Calculations on the first intermediate along the water-hydrolysis pathway of the Ge-O bond of Ge(OGeH3)2(OH)-OGeH3 (GeO2 cluster) in aqueous solution (3 further explicit waters, in pure water, associative path; at this point: adduct) with ωB97M-V/SMD//B3LYP-D4 yield a Ge-O Wiberg bond order (bond to the leaving group) of 0.71, an IAO partial charge of the central Ge of 1.70 e and a q_IAO(leaving O) of -0.92 e.
With ωB97M-V/SMD//B3LYP-D4, we obtain for the second intermediate state on the reaction path for Ge–O bond rupture by H3PO4 in water-solvated Ge(OH)3-OGe(OH)3 (cluster model for GeO2) (6 further explicit waters, etchant at 1 mol/L, associative path; at this point: adduct) a Ge-O Wiberg bond order (bond to the leaving group) of 0.39, an IAO partial charge of the central Ge of 1.75 e and a q_IAO(leaving O) of -0.80 e.